barium aluminum borate difluoride (BaAl(BO3)F2) (space group P6_3/m) by r2SCAN meta-GGA => shear modulus 44 GPa, Young's modulus 111 GPa
perovskite SrIrO3 (120) surface by r2SCAN meta-GGA => surface energy 1.26 J/m²